Calculated properties

Within PBEsol, monoclinic LaAg₄In₈ [C2/m, No. 12] is found to have a compression modulus of 69 GPa.
the orthorhombic gallium tantalate(010) surface [Pbcn, No. 60] (17.4 Å film) was studied in mBEEF, where its ionization potential (IP) equals 7.33 eV.